Computed values

Task: estimate the GGA-PBEsol result for In$_{4}$PNSb$_{2}$ (Pmm2).
Answer: density 5.862 g/cm³, mean distance to the nearest neighbour 2.530 Å, lattice constant a 4.169 Å, lattice constant b 4.282 Å, lattice constant c 11.86 Å and mean distance from the N site to its 4 nearest neighbours 2.304 Å

Task: estimate the GGA-PBE result for A15 trimolybdenum silicide (Pm-3n).
Answer: density 8.866 g/cm³, mean distance to the nearest neighbour 2.527 Å, lattice constant a 4.910 Å and mean distance from the Mo site to its 14 nearest neighbours 2.853 Å
In experiments on Mo3Si (Pm-3n), the density is 8.94 g/cm³ (cubic) and a = 4.89 Å (cubic).

Q: What does GGA-PBEsol give for ZrHfN (Pmn2$_{1}$)?
A: The density is 10.22 g/cm³, the mean distance to the nearest neighbour is 2.226 Å, the lattice constant a is 3.245 Å, the lattice constant b is 5.388 Å, the lattice constant c is 5.274 Å and the mean distance from the Zr site to its 3 nearest neighbours is 2.258 Å.

Q: What does GGA-PBEsol give for Ag2MgSiTe4 (Aem2)?
A: The density is 5.287 g/cm³, the mean distance to the nearest neighbour is 2.630 Å, the lattice constant a is 8.749 Å, the lattice constant b is 8.887 Å and the lattice constant c is 12.58 Å.

Task: estimate the GGA-PBE result for Sn$_{3}$SrBa$_{2}$O$_{9}$ (P4/mmm).
Answer: density 6.617 g/cm³, mean distance to the nearest neighbour 2.246 Å, lattice constant a 4.163 Å, lattice constant c 12.49 Å and mean distance from the Sn site to its 6 nearest neighbours 2.082 Å

Q: What does GGA-PBEsol give for TiHfPb$_{2}$O$_{6}$ (P4/mmm)?
A: The density is 9.410 g/cm³, the mean distance to the nearest neighbour is 2.137 Å, the lattice constant a is 4.035 Å, the lattice constant c is 7.985 Å and the mean distance from the Ti site to its 6 nearest neighbours is 1.982 Å.

Task: estimate the GGA-PBEsol result for HfZrN$_{2}$ (P4/mmm).
Answer: density 10.67 g/cm³, mean distance to the nearest neighbour 2.262 Å, lattice constant a 3.198 Å, lattice constant c 4.528 Å and mean distance from the Hf site to its 6 nearest neighbours 2.262 Å

Q: What does GGA-PBEsol give for GaSc$_{2}$N$_{3}$ (P6$_{3}$/mmc)?
A: The density is 4.488 g/cm³, the mean distance to the nearest neighbour is 2.079 Å, the lattice constant a is 3.600 Å and the lattice constant c is 13.30 Å.

Q: What does GGA-PBE give for Zn$_{4}$Hg$_{4}$S$_{7}$Se (P3m1)?
A: The density is 5.953 g/cm³, the mean distance to the nearest neighbour is 2.452 Å, the lattice constant a is 4.049 Å, the lattice constant c is 26.86 Å and the mean distance from the Hg site to its 4 nearest neighbours is 2.558 Å.

Task: estimate the GGA-PBEsol result for NiIrGeSi (Pmn2$_{1}$).
Answer: density 10.59 g/cm³, mean distance to the nearest neighbour 2.382 Å, lattice constant a 3.507 Å, lattice constant b 5.297 Å, lattice constant c 5.934 Å and mean distance from the Ni site to its 10 nearest neighbours 2.593 Å

Task: estimate the GGA-PBEsol result for SnTiCaSrO$_{6}$ (P4mm).
Answer: density 5.170 g/cm³, mean distance to the nearest neighbour 2.078 Å, lattice constant a 3.958 Å, lattice constant c 7.999 Å and mean distance from the Ca site to its 12 nearest neighbours 2.849 Å

Task: estimate the GGA-PBEsol result for SbBP$_{2}$ (R3m) (P = 4.5 GPa).
Answer: density 4.916 g/cm³, mean distance to the nearest neighbour 2.081 Å and mean distance from the Sb site to its 4 nearest neighbours 2.968 Å